Computed values

a-InGaZnO4 (cooling rate 270 K/ps), O atom (bonded to 2 In and 2 Zn; 2.57 Å from the defect) at interstitial H (charge -1; as H on metal; nearest metals Zn at 1.7 Å, In at 1.8 Å, Ga at 2.5 Å, Zn at 3.3 Å and Zn at 3.3 Å) by r2SCAN meta-GGA (remark: not checked against measurements; a learned potential made the glass; usually not the lowest form at this charge; without the cell's charged background, about 0.2 eV higher per unit of positive charge; with the core hole its sign may differ) -> initial-state O 1s core-level binding energy shift relative to the O average in the defect-free film -0.09 eV, initial-state O 1s core-level binding energy shift relative to the same atom in the defect-free structure -0.10 eV